Computed values

| Compound | Symmetry | Case | Theory | Remark | Result |
|---|---|---|---|---|---|
| GaMgRu4Fe2 | P4/mmm, #123 | - | PBEsol | - | lattice constant a 4.196 Å; lattice constant c 5.947 Å; density 9.672 g/cm³; mean distance to the nearest neighbour 2.561 Å; mean distance from Mg to its 14 nearest neighbours 2.755 Å |
| Cu2AgMg | I-4m2, #119 | (100) surface plane, 5.8 Å thick film | r2SCAN | - | surface energy 1.25 J/m² |
| CaH2 | Fm-3m, #225 | - | TM | - | onset of strong absorption (10 per μm) 3.454 eV; reflectance at 589 nm 12.86 %; refractive index at 589 nm 2.118; extinction coefficient at 589 nm 0.000; refractive index at 193 nm 1.673; extinction coefficient at 193 nm 0.731 |
| Ga2PdMn | P4/mmm, #123 | - | LDA | - | density of states within about 0.2 eV of the Fermi level 0.460 states/eV per atom; mean Fermi velocity 4.516 10⁵ m/s; spin polarisation near the Fermi level -36.43 %; largest spin moment on one atom 2.091 μB |
| Ir2Ni | I4/mmm | Au substituting for Ni, 1 in 9 | PBEsol | - | lattice constant a 2.688 Å; lattice constant c 10.94 Å; mean distance from the doped site to its 12 nearest neighbours 2.683 Å; change in volume per atom 2.073 % |
| Zn3AuCa | I4mm, #107 | (100) surface plane, 4.1 Å thick film | PET-OMat-S (machine-learned potential) | - | surface energy 0.73 J/m² |
| HfTa2TiSi2 | Pmc21 | - | HSE06 | - | transverse speed of sound in a polycrystal 3.542 km/s; elastic Debye temperature 458.5 K |
| LuAu3 | Pmmn | (100) surface, 7.4 Å film | r2SCAN | - | mean distance to the nearest neighbour 2.905 Å; distance between the film's outermost nuclei 5.045 Å; shortest distance between two atoms 2.885 Å |
| Sn4CuAuPd2 | P-3m1, #164 | - | LDA | doubtful | density of states within about 0.2 eV of the Fermi level 0.380 states/eV per atom |
| Zr3RuRh2 | P4/mmm | Mn substituting for Ru, 1 in 4 | HSE06 | - | substitution energy 2.42 eV |
| MnFe2Cd | P4/mmm | Mg substituting for Mn, 1 in 8 | r2SCAN | - | substitution energy 0.18 eV |
| ordered Sn0.25Ge0.5Si0.25Se0.25S1.75 | P1, #1 | - | HSE06 | - | theoretical band gap 3.38 eV |
| Sc2InGa2N5 | R-3m | neutral Sc vacancy, 40-atom cell | r2SCAN | - | net spin moment of the cell 2.993 μB; largest spin moment on one atom 0.234 μB |
| Ti2Hf5C7 | P-1, #2 | Hf-site Zr (ZrHf) (site 3 of 3), 1 out of 10 | r²SCAN+D3(BJ) | - | density of states within about 0.4 eV of the Fermi level 0.136 states/eV per atom |
| SnCa4P | P4/mmm, #123 | (101) surface plane, 16.4 Å thick film | mBEEF | - | work function 2.10 eV |
| Hf2Si | - | (100) surface slab, thickness ≈ 10 Å, Zr substituted for the outermost Hf | HSE06 | - | theoretical band gap 0.00 eV |
| ordered Mg0.75Zn0.25Se | P-43m, #215 | Se-site Sb (SbSe), 1 out of 16 | BLYP+D3(BJ) | doubtful: it includes the strain energy of another functional's geometry | substitution energy 3.57 eV |
| ordered CuIn0.5Al0.5O2 | Pmma, #51 | neutral interstitial In (In_i), 32-atom supercell, referenced to the pure elements | HSE06 | doubtful: it includes the strain energy of another functional's geometry | formation energy 4.39 eV |
| PdTiMg | P4/nmm, #129 | neutral Pd antisite on the Ti site (PdTi), 54-atom supercell, referenced to the pure elements | r²SCAN+rVV10 | doubtful | formation energy 0.55 eV |
| Cu6NiPt | C2/m, #12 | - | MACE-MPA-0 (machine-learned potential) | - | formation energy -0.05 eV per atom |
| Y2MgCa | P4mm, #99 | neutral missing Y atom (VY) (next to 4 Ca and 8 Y), 32-atom supercell | OFR2 | - | density of states within about 0.4 eV of the Fermi level 1.361 states/eV per atom |
| Zn2AgSc4Mg | R-3m, #166 | - | HSEsol | - | density of states within about 0.2 eV of the Fermi level 0.552 states/eV per atom |
| Ga4CuPd3Y2 | P-4m2, #115 | neutral missing Y atom (VY), 30-atom supercell | r2SCAN | - | density of states within about 0.4 eV of the Fermi level 0.526 states/eV per atom |
| Ga2ZnMn | P4/mmm, #123 | - | r2SCAN | - | density of states within about 0.4 eV of the Fermi level 0.244 states/eV per atom; largest spin moment on one atom 3.690 μB |
| MnTaGe | P-62m, #189 | - | PBEsol | - | theoretical band gap 0.00 eV |
| MnPd2Au | P4/mmm | - | PBEsol | - | bulk modulus 179 GPa |
| Sc3CAs | Cmcm, #63 | (100) surface plane, 3.5 Å thick film | SOGGA | doubtful: it includes the strain energy of another functional's geometry | surface energy 1.52 J/m² |
| Mo2WZrS8 | P3m1, #156 | Zr-site Bi (BiZr), 1 out of 4 | LDA | - | density of states within about 0.4 eV of the Fermi level 0.157 states/eV per atom |
| ordered InP0.625Sb0.375 | Cm, #8 | neutral missing In atom (VIn) (site 2 of 8), 32-atom supercell | HSE06 | - | theoretical gap between filled and empty levels 0.000 eV |
| ZrSn2F8 | C2/m, #12 | Sn-site Bi (BiSn), 1 out of 6 | PBEsol | - | net spin moment of the cell 1 μB |
| CrGe | P6/mmm, #191 | (10-10) surface plane, 14.3 Å thick film | r2SCAN | - | density of states within about 0.2 eV of the Fermi level 0.711 states/eV per atom |
| Mg2C | Fm-3m | (111) surface, 18.8 Å film | SCAN | - | ionization energy 3.07 eV |